First-principles data

When Ta on Hf's site next to Y on Hf's site in monoclinic HfO2 (P21/c) (charge +1, spin 1/2, about C1 symmetry, nucleus: Hf with 7 O at 2.06 to 2.18 Å, 2.15 Å from the atom with the most spin) is calculated with HSE06, the Voronoi atomic spin population ρ is -0.015 electrons, the s contribution to the site's PAW-sphere spin magnetisation is -0.001 electrons, the p-projected spin magnetization within the atom's PAW sphere is -0.001 electrons and the integrated d spin density inside the atomic PAW sphere is -0.015 electrons.
When a complex of a Ga antisite on the As site and a Ga antisite on the As site (Ga_As–Ga_As) in cubic GaAs (charge 0, spin 1, about Cs symmetry, nucleus: Ga with 4 As at 2.45 to 2.47 Å, 6.13 Å from the atom with the most spin) is calculated with r²SCAN on HSE06 geometries (remark: the ground state is unsure), the Voronoi atomic spin population ρ is 0.038 electrons.
We ran HSE06 on a complex of Si on the Ga site and Si on the Ga site (Si_Ga–Si_Ga) in zinc-blende GaP (charge +1, spin 1/2, about C2v symmetry, nucleus: Si with 4 P at 2.28 to 2.31 Å, part of the defect and with the most spin, mean of 2 alike) and found that its Voronoi atomic spin population ρ is 0.169 electrons, its s contribution to the site's PAW-sphere spin magnetisation is 0.036 electrons, its p-projected spin magnetization within the atom's PAW sphere is 0.035 electrons and its integrated d spin density inside the atomic PAW sphere is 0.007 electrons.
When a complex of Ag at a substitutional site and the H interstitial (Ag_Si–H_i) in diamond cubic Si (Fd-3m, no. 227) (charge 0, spin 1, about C3v symmetry, nucleus: Si with 4 Si at 2.33 to 2.36 Å, 2.33 Å from the atom with the most spin, mean of 6 alike) is calculated with HSE06 (remark: not fully relaxed), the Voronoi atomic spin population ρ is 0.029 electrons, the p-projected spin magnetization within the atom's PAW sphere is 0.007 electrons and the integrated d spin density inside the atomic PAW sphere is 0.004 electrons.
When Al on Y's site next to Ge on Y's site in cubic Y2O3 (Ia-3) (charge 0, spin 1/2, on the Y site with 6 O at a mean 2.28 Å and the Y site with 6 O at a mean 2.28 Å, about C1 symmetry, nucleus: Y with 6 O at 2.25 to 2.37 Å, 3.79 Å from the atom with the most spin) is calculated with DD-PBE0 on HSE06 geometries (remark: this charge is never the stable one), the Voronoi atomic spin population ρ is 0.006 electrons.
We ran DD-PBE0 on HSE06 geometries on a complex of Sc on the Hf site and Y on the Hf site (Sc_Hf–Y_Hf) in hafnium zirconium oxide HfZrO4 (Pc, no. 7) (polar orthorhombic phase, Hf and Zr in alternate (001) planes, charge -1, spin 1/2, about C1 symmetry, nucleus: Hf with 7 O at 2.08 to 2.23 Å, 3.58 Å from the atom with the most spin) (remark: this charge is never the stable one) and found that its Voronoi atomic spin population ρ is -0.004 electrons.
We ran PBEsol on HSE06 geometries on Tc on the Si site (Tc_Si) in beta-Si3N4 (P63/m, no. 176) (charge 0, spin 1/2, about Cs symmetry, nucleus: Si with 4 N at 1.72 to 1.73 Å, 5.32 Å from the atom with the most spin, mean of 2 alike) and found that its Voronoi atomic spin population ρ is 0.001 electrons.
We ran r²SCAN on HSE06 geometries on Nb on the Si site (Nb_Si) in 4H-SiC (4H polytype, charge 0, spin 1/2, on the quasi-cubic site of Si, about C1 symmetry, nucleus: Si with 4 C at 1.86 to 1.91 Å, 3.03 Å from the atom with the most spin) (remark: not fully relaxed) and found that its Voronoi atomic spin population ρ is 0.016 electrons.